Computed values

crystal	space group	case	functional	theoretical band gap [eV]
MgGeF4	P1, no. 1	two-dimensional structure, 2 monolayers	HSEsol	5.79
ZrAuAl	F-43m, no. 216	-	DD-r2SCANH	0.93
In3GaPAs3	P3m1	(11-20) surface, 6.3 Å film	HSE06	1.64
PtNiS4	P-1, no. 2	-	rVV10	0.00